CoNi₂ (010) surface (space group C2/c), 11.0 Å slab / DFT-r2SCAN / magnetic moment: 1.13 μB per atom
CoPtNi2 (space group I-4m2) / DFT-HSE06 / magnetic moment: 1.06 μB per atom
Cs4CrTe4 (space group I-42m) / DFT-r2SCAN / magnetic moment: 0.22 μB per atom
CoCuInSc (space group F-43m) / DFT-PBEsol (remark: doubtful) / magnetic moment: 0.04 μB per atom
OSeU (space group P4/nmm) / DFT-r2SCAN / magnetic moment: 0.67 μB per atom
Al₃Co₂Zn (101) surface (space group P4/mmm), 10.9 Å slab / DFT-HSE06 / magnetic moment: 0.34 μB per atom
CrRhTi₂ (110) surface (space group P4/mmm), 6.4 Å slab / DFT (LDA) / magnetic moment: 0.29 μB per atom
CoPt2 (space group I4/mmm), (110) surface, 9.6 Å film / DFT-HSE06 / magnetic moment: 0.94 μB per atom
Mn2Ga2Sn (space group P-3m1) / DFT-r2SCAN / magnetic moment: 1.22 μB per atom
NbO₄V (001) surface (space group I4₁/a), 12.6 Å slab / BEEF-vdW / magnetic moment: 0.33 μB per atom
Fe₂SnU₂ (100) surface (space group P4/mbm), 7.2 Å slab / PBEsol+SOC (remark: doubtful) / magnetic moment: 0.21 μB per atom
Al₄Co₃Mn (110) surface (space group P4/mmm), 8.0 Å slab / DFT-PBEsol / magnetic moment: 0.30 μB per atom